Simulation summary

Within MACE-MPA-0 (machine-learned potential), VTi₂HfO₈ (Pmmm) ([001] axis strained uniaxially by -2%) is found to have an energy relative to the unstrained cell of 5.186 meV/atom and a uniaxial stress, positive in tension of -7.551 GPa.
TaAlO₄ (Cmmm) (+1% biaxial strain parallel to (100)) was studied in PBE, where its energy relative to the unstrained cell equals 3.358 meV/atom and its mean in-plane stress, positive in tension equals 5.374 GPa.
Within PBEsol, Pb₃STe₂ (I4/mmm) ([001] axis strained uniaxially by +1.2%) is found to have an energy relative to the unstrained cell of 1.626 meV/atom and a uniaxial stress, positive in tension of 1.386 GPa.
Within optB88-vdW, TiZrO₄ (Cmmm) (-1.6% biaxial strain parallel to (100)) is found to have an energy relative to the unstrained cell of 9.896 meV/atom and a mean in-plane stress, positive in tension of -8.690 GPa.
Within PET-OMAD-S (machine-learned potential), AlNaTe₂ (I4/mcm) ([100] axis strained uniaxially by +1.5%) is found to have an energy relative to the unstrained cell of 0.126 meV/atom and a uniaxial stress, positive in tension of 0.111 GPa.
Within optB88-vdW, MoWSe₂Te₂ (P6̄m2) (biaxially strained by -2.25% in the (0001) plane, cell otherwise fixed) is found to have an energy relative to the unstrained cell of 14.48 meV/atom and a mean in-plane stress, positive in tension of -4.427 GPa.
ZnMgO₂ (Cm) (-1% biaxial strain parallel to (010)) was studied in PBEsol, where its energy relative to the unstrained cell equals 1.300 meV/atom and its mean in-plane stress, positive in tension equals -1.615 GPa.
Within PET-OMat-S (machine-learned potential), GaIn₂ScN₄ (Cmmm) ([001] axis strained uniaxially by +0.75%) is found to have an energy relative to the unstrained cell of 0.376 meV/atom and a uniaxial stress, positive in tension of 1.349 GPa.
WTi3C4 (R-3m) (+1.6% biaxial strain in the (10-10) plane, other dimensions held) was studied in PET-OMAD-S (machine-learned potential), where its energy relative to the unstrained cell equals 9.878 meV/atom and its mean in-plane stress, positive in tension equals 9.578 GPa.
Within SevenNet-0 (machine-learned potential), La2YAl3O9 (Cmmm) (+2.4% biaxial strain in the (001) plane, other dimensions held) is found to have an energy relative to the unstrained cell of 16.44 meV/atom and a mean in-plane stress, positive in tension of 9.639 GPa.
Within MACE-MPA-0 (machine-learned potential), cubic TaKO₃ (+0.8% biaxial strain parallel to (111)) is found to have an energy relative to the unstrained cell of 1.682 meV/atom and a mean in-plane stress, positive in tension of 2.559 GPa.
Ge2BiSbTe5 (R3m) (-1.5% biaxial strain in the (0001) plane) was studied in LDA, where its energy relative to the unstrained cell equals 3.348 meV/atom and its mean in-plane stress, positive in tension equals -1.135 GPa.
Within PET-OMAD-S (machine-learned potential), SrCa₂P₂O₈ (R3̄m) (uniaxial strain ∥ [0001]: +3.6%, transverse dimensions constant) is found to have an energy relative to the unstrained cell of 9.016 meV/atom and a uniaxial stress, positive in tension of 6.344 GPa.
Ge3Si3N8 (Pm) (+1.5% biaxial strain in the (100) plane) was studied in PBE, where its energy relative to the unstrained cell equals 5.983 meV/atom and its mean in-plane stress, positive in tension equals 5.517 GPa.
Within SevenNet-0 (machine-learned potential), BiSi₃ (Im3̄m) (+1% biaxial strain parallel to (001)) is found to have an energy relative to the unstrained cell of 2.440 meV/atom and a mean in-plane stress, positive in tension of 1.852 GPa.
Within MACE-MPA-0 (machine-learned potential), Au₄Pd (C2/m) (+1.5% biaxial strain parallel to (010)) is found to have an energy relative to the unstrained cell of 3.655 meV/atom and a mean in-plane stress, positive in tension of 2.288 GPa.